Task: estimate the B3LYP-D4/C-PCM with no outer waters result for [WO2Cl(OH)(H2O)2](aq) (distorted octahedral, S = 0).
Answer: bond length from W to Cl 2.411 Å, bond length from W to oxo 1.729 Å, bond length from W to hydroxide 1.920 Å, shortest bond length from W to water 2.317 Å and longest bond length from W to water 2.344 Å